[GGA-PBEsol] LuBr3 in P63/m (remark: doubtful): hole effective mass mh* harmonically averaged over directions = 0.631 mₑ
[AM05] Sr3Zn2Sn2 in Immm: electronic DOS in a window of about ±0.2 eV centered on the Fermi energy = 0.451 states/eV per atom
[GGA-PBEsol] AlVCo in No. 107, lattice parameters set to CoFeAl values: electronic DOS in a window of about ±0.2 eV centered on the Fermi energy = 0.915 states/eV per atom, average vF = 2.532 10⁵ m/s
[HSE] Cs4CdSc2Cl12 in R-3m, +3.38% shear strain between [11-20] and [1-100] (remark: doubtful): hole effective mass mh* harmonically averaged over directions = 1.890 mₑ